Formula  Space group  Case  Functional  Remark  Result
elemental ruthenium (Ru)  P63/mmc, hexagonal  decohesion at a (0001) layer of molybdenum atoms substituting for ruthenium, Mo coverage 3.95 atoms nm⁻² or 1 per 4 primitive 1×1 cells, no net cell charge, cleavage through a 2.13 Å interlayer gap  r²SCAN  -  decohesion energy without relaxation at a separation of 2.2 Å beyond the equilibrium interplanar spacing 5.437 J/m2; unrelaxed cleavage energy at full separation 5.959 J/m2
molybdenum (Mo)  Im-3m, cubic  decohesion at a (100) layer of niobium atoms substituting for molybdenum, Nb coverage 2.52 atoms nm⁻² or 1 per 4 primitive 1×1 cells, no net cell charge, cleavage through a 1.58 Å interlayer gap  r²SCAN  may be of another magnetic state; r2SCAN probably overstates the clean faces' magnetism  unrelaxed cleavage energy at full separation 7.466 J/m2
iridium (Ir)  Fm-3m, cubic  decohesion at a (111) layer of platinum atoms substituting for iridium, Pt coverage 3.91 atoms nm⁻² or 1 per 4 primitive 1×1 cells, no net cell charge, cleavage through a 2.22 Å interlayer gap  r²SCAN  -  unrelaxed cleavage energy at full separation 4.773 J/m2
elemental rhodium (Rh)  Fm-3m, cubic  cleavage along a (111) plane decorated with O interstitials, O coverage 4.0 atoms nm⁻² or 1 per 4 primitive 1×1 cells, no net cell charge, cleavage through a 2.19 Å interlayer gap  r²SCAN  r2SCAN probably overstates the clean faces' magnetism  decohesion energy without relaxation at a separation of 2.2 Å beyond the equilibrium interplanar spacing 2.887 J/m2; unrelaxed cleavage energy at full separation 3.051 J/m2
zinc telluride (ZnTe)  F-43m, cubic  (100) cleavage, interlayer spacing 1.53 Å at the cut, Zn termination on one face and Te on the other  r²SCAN  may depend on the slab's thickness  unrelaxed cleavage energy at full separation 2.746 J/m2
cobalt disilicide (CoSi2)  Fm-3m, cubic  decohesion at a (111) layer of tungsten atoms substituting for cobalt, fluorite-type structure, 2.05 W per nm² (1 per 4 primitive surface cells), charge-neutral cell, cleaved between atomic planes 1.53 Å apart, Si-terminated on both sides  r²SCAN  -  decohesion energy without relaxation at a separation of 0.25 Å beyond the equilibrium interplanar spacing 0.386 J/m2; decohesion energy without relaxation at a separation of 0.45 Å beyond the equilibrium interplanar spacing 0.952 J/m2; decohesion energy without relaxation at a separation of 0.65 Å beyond the equilibrium interplanar spacing 1.514 J/m2; decohesion energy without relaxation at a separation of 0.9 Å beyond the equilibrium interplanar spacing 2.095 J/m2; decohesion energy without relaxation at a separation of 1.4 Å beyond the equilibrium interplanar spacing 2.796 J/m2; decohesion energy without relaxation at a separation of 2.2 Å beyond the equilibrium interplanar spacing 3.176 J/m2